Simulation summary

crystal & system & functional & remark & result \\
\hline
amorphous In-Ga-Zn-O (In:Ga:Zn = 2:3:1) & Ga atom (bonded to 4 O; to 5 O without the defect; 2.19 Å from the defect) at an O vacancy (charge 0; the missing O was bonded to 1 In and 2 Ga; nearest metals Ga at 1.6 Å, In at 1.7 Å, Ga at 2.2 Å, Zn at 2.9 Å and In at 3.1 Å) & LAK on r²SCAN geometries & such values missed their lab check; a learned potential made the glass & nuclear quadrupole coupling constant C_Q of ⁷¹Ga 26.4 MHz \\
amorphous oxide of In and Ga in the atomic ratio 1:5 & Ga atom (bonded to 5 O; 3.06 Å from the defect) at interstitial H (charge +1; as a hydroxyl; nearest metals Ga at 2.5 Å, In at 2.6 Å, Ga at 2.6 Å, Ga at 2.7 Å and In at 2.8 Å) & LAK on r²SCAN geometries & such values missed their lab check; a learned potential made the glass & nuclear quadrupole coupling constant C_Q of ⁷¹Ga 21.5 MHz \\
amorphous oxide of In and Ga in the atomic ratio 1:1 & Ga atom (bonded to 4 O; to 5 O without the defect; 2.55 Å from the defect) at an O vacancy (charge 0; the missing O was bonded to 1 In and 2 Ga; nearest metals Ga at 1.5 Å, In at 1.6 Å, Ga at 2.6 Å, Ga at 3.3 Å and In at 3.4 Å) & r²SCAN & such values missed their lab check; a learned potential made the glass & nuclear quadrupole coupling constant C_Q of ⁷¹Ga 29.4 MHz; EFG asymmetry parameter η 0.60 \\
am-Ga$_2$O$_3$ & Ga atom (bonded to 4 O; 3.22 Å from the defect) at interstitial H (charge -1; as H on metal; nearest metals Ga at 1.6 Å, Ga at 2.3 Å, Ga at 3.0 Å, Ga at 3.1 Å and Ga at 3.2 Å) & LAK on r²SCAN geometries & such values missed their lab check; a learned potential made the glass; usually not the lowest form at this charge & nuclear quadrupole coupling constant C_Q of ⁷¹Ga -18.0 MHz \\
amorphous oxide of In and Ga in the atomic ratio 1:2 & Ga atom (bonded to 4 O at 1.82 to 1.99 Å), melt-quench model no. 4, without defects & r²SCAN with semicore states & such values missed their lab check; a learned potential made the glass & nuclear quadrupole coupling constant C_Q of ⁷¹Ga -30.8 MHz \\
amorphous In-Ga oxide (In:Ga = 2:1) & Ga atom (bonded to 5 O; 2.40 Å from the defect) at interstitial H (charge -1; as a hydroxyl; nearest metals Ga at 2.4 Å, In at 2.5 Å, In at 2.7 Å, In at 2.9 Å and In at 3.0 Å) & LAK on r²SCAN geometries & such values missed their lab check; a learned potential made the glass; the structure isn't a minimum in HSE06; it may ionize in a larger cell; metals trap two of the electrons, and in HSE06 such forms are almost never as stable as charge +1 & nuclear quadrupole coupling constant C_Q of ⁷¹Ga 13.1 MHz \\
amorphous In-Ga-Zn oxide (In:Ga:Zn = 3:2:1) & Ga atom (bonded to 5 O; 3.29 Å from the defect) at an O vacancy holding two H (charge 0; as two H on metals; the missing O was bonded to 3 In and 1 Ga; nearest metals In at 2.1 Å, Ga at 2.2 Å, In at 2.4 Å, In at 2.4 Å and Ga at 3.7 Å) & LAK on r²SCAN geometries & such values missed their lab check; a learned potential made the glass & nuclear quadrupole coupling constant C_Q of ⁷¹Ga -29.7 MHz \\
amorphous oxide of Ga and Zn in the atomic ratio 1:2 & Ga atom (bonded to 4 O; 3.88 Å from the defect) at interstitial H (charge -1; as a hydroxyl; nearest metals Ga at 2.4 Å, Zn at 2.4 Å, Zn at 2.5 Å, Zn at 2.6 Å and Zn at 2.7 Å) & HSE06 on r²SCAN geometries & such values missed their lab check; a learned potential made the glass; metals trap two of the electrons, and in HSE06 such forms are almost never as stable as charge +1 & nuclear quadrupole coupling constant C_Q of ⁷¹Ga -20.5 MHz \\
amorphous In-Ga-Zn-O (In:Ga:Zn = 1:2:1) & Ga atom (bonded to 4 O; 3.49 Å from the defect) at an O vacancy holding one H (charge -1; as H on metal; the missing O was bonded to 1 In, 1 Ga and 1 Zn; nearest metals Ga at 1.8 Å, Zn at 2.1 Å, In at 2.6 Å, Zn at 3.0 Å and Ga at 3.2 Å) & HSE06 on r²SCAN geometries & such values missed their lab check; a learned potential made the glass; it may ionize in a larger cell; metals trap two of the electrons, and in HSE06 such forms are almost never as stable as charge +1 & nuclear quadrupole coupling constant C_Q of ⁷¹Ga 23.0 MHz \\
amorphous Ga-Zn oxide (Ga:Zn = 1:1) & Ga atom (bonded to 4 O; 3.80 Å from the defect) at interstitial H (charge +1; as a hydroxyl; nearest metals Zn at 2.3 Å, Zn at 2.4 Å, Zn at 2.4 Å, Zn at 2.6 Å and Ga at 3.6 Å) & LAK on r²SCAN geometries & such values missed their lab check; a learned potential made the glass; the sign means little, as η is near 1 & nuclear quadrupole coupling constant C_Q of ⁷¹Ga 12.9 MHz \\
amorphous In-Ga-Zn-O (In:Ga:Zn = 2:1:3) & Ga atom (bonded to 5 O at 1.89 to 2.07 Å), melt-quench model no. 5, without defects & r²SCAN with semicore states & such values missed their lab check; a learned potential made the glass & nuclear quadrupole coupling constant C_Q of ⁷¹Ga 11.4 MHz \\
amorphous Ga-Zn oxide (Ga:Zn = 2:1) & Ga atom (bonded to 5 O at 1.87 to 2.04 Å), defect-free, quenched sample 5 & r²SCAN with semicore states & such values missed their lab check; a learned potential made the glass & nuclear quadrupole coupling constant C_Q of ⁷¹Ga 16.9 MHz \\
amorphous In-Ga-Zn-O (In:Ga:Zn = 1:4:1) & Ga atom (bonded to 4 O; 3.40 Å from the defect) at interstitial H (charge -1; as H on metal; nearest metals Ga at 1.6 Å, Zn at 2.7 Å, Ga at 3.1 Å, Ga at 3.2 Å and Zn at 3.3 Å) & LAK on r²SCAN geometries & such values missed their lab check; a learned potential made the glass; usually not the lowest form at this charge & nuclear quadrupole coupling constant C_Q of ⁷¹Ga -13.9 MHz \\
amorphous oxide of In and Ga in the atomic ratio 3:1 & Ga atom (with a share of the trapped electrons; neighbours O at 1.84, 1.94 and 1.95 Å; nearest metal Ga at 2.56 Å; 1.67 Å from the defect) at an O vacancy (charge 0; the missing O was bonded to 2 In and 2 Ga; nearest metals Ga at 1.5 Å, Ga at 1.7 Å, In at 2.5 Å, In at 2.7 Å and In at 3.6 Å) & LAK on r²SCAN geometries & such values missed their lab check; a learned potential made the glass & nuclear quadrupole coupling constant C_Q of ⁷¹Ga -20.7 MHz; EFG asymmetry parameter η 0.71 \\
amorphous In-Ga-Zn-O (In:Ga:Zn = 1:3:2) & Ga atom (with a share of the trapped electrons; neighbours O at 1.83, 1.86 and 1.94 Å; nearest metal Ga at 2.39 Å; 1.69 Å from the defect) at an O vacancy (charge 0; the missing O was bonded to 2 Ga and 1 Zn; nearest metals Ga at 1.7 Å, Ga at 1.7 Å, Zn at 2.8 Å, Ga at 3.2 Å and Ga at 3.3 Å) & HSE06 on r²SCAN geometries & such values missed their lab check; a learned potential made the glass; the sign means little, as η is near 1 & nuclear quadrupole coupling constant C_Q of ⁷¹Ga 18.7 MHz; EFG asymmetry parameter η 0.94 \\
amorphous In-Ga-Zn oxide (In:Ga:Zn = 1:3:6) & Ga atom (bonded to 4 O; 2.75 Å from the defect) at interstitial H (charge -1; as H on metal; nearest metals Zn at 1.7 Å, Ga at 1.9 Å, Ga at 2.8 Å, In at 2.8 Å and Zn at 2.9 Å) & HSE06 on r²SCAN geometries & such values missed their lab check; a learned potential made the glass; usually not the lowest form at this charge & nuclear quadrupole coupling constant C_Q of ⁷¹Ga 21.6 MHz \\